DFT results

[PBEsol with a finer k-mesh on r²SCAN+rVV10 geometries] a shorted capacitor of wurtzite AlN (0001) between Pt(111) electrodes, 8 cation planes thick, fcc Pt strained to fit the film, abrupt single-domain model, with 1/3 N removed for each outermost cation at its top interface, polarized away from the top interface (remark: the same calculation in HSE06 missed its lab check; an electrode reconstructed): n-type Schottky barrier with polarisation pointing away from the interface = 2.42 eV, n-type Schottky barrier with polarisation pointing towards the interface = 2.93 eV, hole Schottky barrier height with polarization pointing away from the interface = 1.81 eV, p-type Schottky barrier with polarisation pointing towards the interface = 1.30 eV
[TASK on r²SCAN+rVV10 geometries] shorted metal-ferroelectric-metal structure of Pca2_1 HfO2(001) with Hf-terminated HfN(111) as top and bottom electrodes, 8 cation layers, rock-salt HfN strained to match the film, abrupt interfaces, single domain, polarization referenced to cubic fluorite (remark: the same calculation in HSE06 missed its lab check; the electrode is strained by up to 5.8%): n-type Schottky barrier with polarisation pointing away from the interface = 1.50 eV, n-type Schottky barrier with polarisation pointing towards the interface = 2.24 eV, hole Schottky barrier height with polarization pointing away from the interface = 4.37 eV, p-type Schottky barrier with polarisation pointing towards the interface = 3.64 eV
[HSE06 band edges on the r²SCAN+rVV10 line-up] a shorted capacitor of polar (Pca21) Hf0.5Zr0.5O2 (001) between RuAl(110) electrodes, 8 cation planes thick, ordered alloy, CsCl-type RuAl strained to fit the film, abrupt single-domain model, polarization counted from cubic fluorite, with 1/2 O removed and 1/2 F added for each outermost cation at its top interface, polarized away from the top interface (remark: this method missed its lab check): n-type Schottky barrier with polarisation pointing away from the interface = 1.95 eV, n-type Schottky barrier with polarisation pointing towards the interface = 2.11 eV, hole Schottky barrier height with polarization pointing away from the interface = 3.82 eV, p-type Schottky barrier with polarisation pointing towards the interface = 3.66 eV
[PBEsol with a finer k-mesh on r²SCAN+rVV10 geometries] shorted metal-ferroelectric-metal structure of Pca2_1 Hf0.5Zr0.5O2(001) with N-terminated TiN(111) as top and bottom electrodes, 8 cation layers thick, ordered alloy, rock-salt TiN strained to match the film, abrupt interfaces, single domain, polarization referenced to cubic fluorite, 1/2 extra O per outermost cation at the top interface, polarization pointing away from that interface (remark: the same calculation in HSE06 missed its lab check; an electrode reconstructed): n-type Schottky barrier with polarisation pointing away from the interface = 2.82 eV, n-type Schottky barrier with polarisation pointing towards the interface = 4.01 eV, hole Schottky barrier height with polarization pointing away from the interface = 1.26 eV, p-type Schottky barrier with polarisation pointing towards the interface = 0.08 eV
[r²SCAN+rVV10] TiN/Al0.67Sc0.33N/TiN stack in short circuit ((0001)-oriented wurtzite film, Ti-terminated (111) electrodes), film 8 cation planes thick, ordered alloy, zigzag chains of the rarer cation, NaCl-structure TiN coherently strained to the film, abrupt single-domain model, Ta-substituted first metal plane of the top electrode, P toward the top interface (remark: the same calculation in HSE06 missed its lab check; the electrode is strained by up to 5.6%): n-type Schottky barrier with polarisation pointing away from the interface = 0.68 eV, n-type Schottky barrier with polarisation pointing towards the interface = 1.56 eV, hole Schottky barrier height with polarization pointing away from the interface = 2.69 eV, p-type Schottky barrier with polarisation pointing towards the interface = 1.81 eV
[PBEsol with a finer k-mesh on r²SCAN+rVV10 geometries] shorted metal-ferroelectric-metal structure of Pca2_1 ZrO2(001) with Ti-terminated TiN(111) as top and bottom electrodes, 8 cation planes thick, rock-salt TiN strained to fit the film, abrupt single-domain model, polarization counted from cubic fluorite, with 1/2 O removed for each outermost cation at its top interface, polarized toward the top interface (remark: the same calculation in HSE06 missed its lab check; a band edge is near the Fermi level in r2SCAN+rVV10, so carriers may spill into the film; electrons in the film probably pin an interface's barrier): n-type Schottky barrier with polarisation pointing away from the interface = 0.73 eV, n-type Schottky barrier with polarisation pointing towards the interface = 0.23 eV, hole Schottky barrier height with polarization pointing away from the interface = 3.13 eV, p-type Schottky barrier with polarisation pointing towards the interface = 3.63 eV
[PBEsol on r²SCAN+rVV10 geometries] shorted metal-ferroelectric-metal structure of Pca2_1 HfO2(111) with Ru(0001) as top and bottom electrodes, 6 cation planes thick, hcp Ru strained to fit the film, abrupt single-domain model, polarization counted from cubic fluorite, with 1/2 O added and 1/2 H added for each outermost cation at its top interface, polarized away from the top interface (remark: the same calculation in HSE06 missed its lab check): n-type Schottky barrier with polarisation pointing away from the interface = 2.21 eV, n-type Schottky barrier with polarisation pointing towards the interface = 2.04 eV, hole Schottky barrier height with polarization pointing away from the interface = 2.13 eV, p-type Schottky barrier with polarisation pointing towards the interface = 2.31 eV
[HSE06 band edges on the r²SCAN+rVV10 line-up] short-circuited Ir(111)/Hf0.5Zr0.5O2(111)/Ir(111) capacitor with the film in the ferroelectric Pca2_1 phase, 6 cation planes thick, ordered alloy, fcc Ir strained to fit the film, abrupt single-domain model, polarization counted from cubic fluorite, with 1/2 O added for each outermost cation at its top interface, polarized away from the top interface (remark: this method missed its lab check): n-type Schottky barrier with polarisation pointing away from the interface = 3.34 eV, n-type Schottky barrier with polarisation pointing towards the interface = 2.73 eV, hole Schottky barrier height with polarization pointing away from the interface = 2.38 eV, p-type Schottky barrier with polarisation pointing towards the interface = 2.99 eV
[PBEsol on r²SCAN+rVV10 geometries] shorted metal-ferroelectric-metal structure of Pca2_1 Hf0.5Zr0.5O2(001) with Mo(110) as top and bottom electrodes, 8 cation planes thick, ordered alloy, bcc Mo strained to fit the film, abrupt single-domain model, polarization relative to cubic fluorite, Ru replacing the metal in the top electrode's first plane, P pointing away from the top interface (remark: the same calculation in HSE06 missed its lab check): n-type Schottky barrier with polarisation pointing away from the interface = 1.59 eV, n-type Schottky barrier with polarisation pointing towards the interface = 1.26 eV, hole Schottky barrier height with polarization pointing away from the interface = 2.43 eV, p-type Schottky barrier with polarisation pointing towards the interface = 2.76 eV
[HSE06 band edges on the r²SCAN+rVV10 line-up] a shorted capacitor of wurtzite Al0.67Sc0.33N (0001) between Pt(111) electrodes, 8 cation planes thick, ordered alloy with zigzag chains of the rarer cation, fcc Pt strained to fit the film, single domain, with 1/3 F added for each outermost cation at its top interface, polarized away from the top interface (remark: this method missed its lab check; an interface reacted): n-type Schottky barrier with polarisation pointing away from the interface = 2.40 eV, n-type Schottky barrier with polarisation pointing towards the interface = 2.54 eV, hole Schottky barrier height with polarization pointing away from the interface = 1.86 eV, p-type Schottky barrier with polarisation pointing towards the interface = 1.72 eV
[r²SCAN+rVV10] a shorted capacitor of polar (Pca21) Hf0.5Zr0.5O2 (001) between O-ended IrO2(100) electrodes, 8 cation planes thick, ordered alloy, rutile IrO2 strained to fit the film, abrupt single-domain model, polarization counted from cubic fluorite, with 1 O removed for each outermost cation at its top interface, polarized toward the top interface (remark: the same calculation in HSE06 missed its lab check; some inner layers became tetragonal or distorted; an electrode reconstructed): n-type Schottky barrier with polarisation pointing away from the interface = 3.61 eV, n-type Schottky barrier with polarisation pointing towards the interface = 1.67 eV, hole Schottky barrier height with polarization pointing away from the interface = 0.99 eV, p-type Schottky barrier with polarisation pointing towards the interface = 2.94 eV
[LDA on r²SCAN+rVV10 geometries] a shorted capacitor of tetragonal (P4mm) PbTiO3 (001) between VN(001) electrodes, 16 cation planes thick, ending in TiO2 below and PbO above, rock-salt VN strained to fit the film, abrupt single-domain model, polarized away from the top interface (remark: the same calculation in HSE06 missed its lab check; the electrode is strained by up to 5.3%; sensitive to the k-mesh; carriers spilled into the film in r2SCAN+rVV10, so barriers and fields reflect a pinned band edge, not the interface): n-type Schottky barrier with polarisation pointing away from the interface = -0.18 eV, n-type Schottky barrier with polarisation pointing towards the interface = -0.27 eV, hole Schottky barrier height with polarization pointing away from the interface = 1.79 eV, p-type Schottky barrier with polarisation pointing towards the interface = 1.88 eV